Calculations on the reaction O-H* + CoCp2 → O-Co(C5H5)* + CpH (CoCp2 = bis(cyclopentadienyl)cobalt) on amorphous HfO2 with 6.7 OH per nm² (1.19 nm² cell, gas at 10 Pa) with transition-state theory on optB88-vdW//r2SCAN+rVV10 (remark: r2SCAN+rVV10 missed its lab check on sticking probabilities; a spin crossing wasn't calculated; one patch of a glass that a learned potential made) yield a Arrhenius activation energy of the reaction from the adsorbed state (250 °C) of 1.41 eV, a log10 of the rate constant of the reaction from the adsorbed state in s⁻¹ (250 °C) of -1.3, a log10 of the reverse rate constant in s⁻¹ (250 °C) of 6.1 and a log10 of the reaction probability per collision (250 °C) of -8.2.